GeSi2 [C2/m], -4.5% biaxial strain in the (001) plane by GFN1-xTB (tight binding) → average volume per atom 21.3 A^3/atom
rhombohedral BaTiO3 [R3m], +2% biaxial strain in the (0001) plane, other dimensions held by MACE-MPA-0 (machine-learned potential) → strain energy per atom 9.116 meV/atom, mean in-plane stress (negative in compression) 5.070 GPa
ZnO (zinc monoxide) by PET-MAD-S 1.6 (machine-learned potential) → bulk elastic modulus 148 GPa; vs experiment: bulk modulus 141.1 GPa (zincite, adiabatic)
As₂BiGa₃ [No. 119] by PET-OMAD-S+D3(BJ) (machine-learned potential) → formation energy -0.10 eV atom⁻¹